Ta2W3Mo4 in P-3m1, no. 164 by HSE06 (remark: doubtful) => near-Fermi-level density of states (DOS, window half-width ≈ 0.2 eV) 0.292 states/eV per atom
Ca4YSe5(001) surface in I4/mmm, no. 139, 14.6 Å thin film by r2SCAN => near-Fermi-level density of states (DOS, window half-width ≈ 0.2 eV) 0.160 states/eV per atom
LaPd2Au(001) surface in Pmma, no. 51, 6.8 Å thin film by HSE06 => near-Fermi-level density of states (DOS, window half-width ≈ 0.2 eV) 0.448 states/eV per atom
orthorhombic SrIrO3(100) surface, 11.2 Å thin film by MS-B86bl (remark: doubtful: the cells may differ in a second way, such as a distortion that only some of them made, so their differences needn't come from the stated change) => near-Fermi-level density of states (DOS, window half-width ≈ 0.2 eV) 0.712 states/eV per atom
MgRh2(10-10) surface in P6_3/mmc, no. 194, 13.2 Å thin film by r2SCAN+rVV10 => near-Fermi-level density of states (DOS, window half-width ≈ 0.2 eV) 0.769 states/eV per atom
InBi2Se4 in R-3m, no. 166 by LDA+SOC => near-Fermi-level density of states (DOS, window half-width ≈ 0.2 eV) 0.559 states/eV per atom
TaFeGe(11-20) surface in P6_3mc, no. 186, 4.1 Å thin film by HSEsol => near-Fermi-level density of states (DOS, window half-width ≈ 0.2 eV) 0.342 states/eV per atom, spin polarization near EF 19.56 %, maximum spin magnetic moment on a single atom 3.164 Bohr magnetons
HfTiCu(100) surface in P4/nmm, no. 129, 7.6 Å thin film by HSE06 => near-Fermi-level density of states (DOS, window half-width ≈ 0.2 eV) 0.572 states/eV per atom
HfAuN in Pmmn, no. 59 by r2SCAN => near-Fermi-level density of states (DOS, window half-width ≈ 0.2 eV) 0.146 states/eV per atom
Fe3PtNi2(110) surface in P4/mmm, no. 123, 7.3 Å thin film by HSEsol => near-Fermi-level density of states (DOS, window half-width ≈ 0.2 eV) 0.311 states/eV per atom, maximum spin magnetic moment on a single atom 3.465 Bohr magnetons
ScHfIr2, (100) film, about 9 Å thick ({110} on the underlying cubic axes), with Pt for the outermost Ir by PBEsol => near-Fermi-level density of states (DOS, window half-width ≈ 0.2 eV) 0.526 states/eV per atom
BaSrPdAg(110) surface in F-43m, no. 216, 8.1 Å thin film by PBEsol => near-Fermi-level density of states (DOS, window half-width ≈ 0.2 eV) 0.644 states/eV per atom
In3Te(110) surface in P4/mmm, no. 123, 5.6 Å thin film by r2SCAN => near-Fermi-level density of states (DOS, window half-width ≈ 0.2 eV) 0.482 states/eV per atom
Zr3Se4, thin film exposing the (001) face, ~12 Å thick, outermost Se replaced by S by r2SCAN => near-Fermi-level density of states (DOS, window half-width ≈ 0.2 eV) 0.312 states/eV per atom
NbMo2(110) surface in I4/mmm, no. 139, 13.4 Å thin film by r2SCAN => near-Fermi-level density of states (DOS, window half-width ≈ 0.2 eV) 0.636 states/eV per atom
Pd2In(001) surface in Pnma, no. 62, 16.5 Å thin film by r2SCAN+rVV10 => near-Fermi-level density of states (DOS, window half-width ≈ 0.2 eV) 0.373 states/eV per atom
TaNbCN(11-20) surface in P3m1, no. 156, 7.4 Å thin film by rev-vdW-DF2 => near-Fermi-level density of states (DOS, window half-width ≈ 0.2 eV) 0.630 states/eV per atom
Sc6Sn2N(111) surface in Fm-3m, no. 225, 10.3 Å thin film by LDA => near-Fermi-level density of states (DOS, window half-width ≈ 0.2 eV) 1.261 states/eV per atom
K2CuO2, thin film exposing the (110) face, roughly 11 angstroms thick, using the ordered phase's crystallographic axes, outermost copper atoms replaced by cobalt by LDA (remark: doubtful: the run may have ended in a false, metastable or unconverged electronic or spin state) => near-Fermi-level density of states (DOS, window half-width ≈ 0.2 eV) 1.696 states/eV per atom, spin polarization near EF -24.67 %, maximum spin magnetic moment on a single atom 2.126 Bohr magnetons
Mn4Co3Ni in I4/mmm, no. 139 by HSE12 => near-Fermi-level density of states (DOS, window half-width ≈ 0.2 eV) 0.509 states/eV per atom, spin polarization near EF -70.79 %, maximum spin magnetic moment on a single atom 3.706 Bohr magnetons
PdGa in P2_13, no. 198 by r2SCAN => near-Fermi-level density of states (DOS, window half-width ≈ 0.2 eV) 0.260 states/eV per atom
Sc3Pd2Cu in P4/mmm, (110) surface, 9.2 Å film by optB86b-vdW (remark: doubtful) => near-Fermi-level density of states (DOS, window half-width ≈ 0.2 eV) 0.746 states/eV per atom
Ir2CoAl in P3m1 by MS0 => near-Fermi-level density of states (DOS, window half-width ≈ 0.2 eV) 0.855 states/eV per atom, ⟨vF⟩ 2.625 10⁵ m/s, spin polarization near EF -11.33 %, maximum spin magnetic moment on a single atom 1.642 Bohr magnetons
NiHfAs2 in P4/nmm, no. 129 by r2SCAN+rVV10 => near-Fermi-level density of states (DOS, window half-width ≈ 0.2 eV) 0.462 states/eV per atom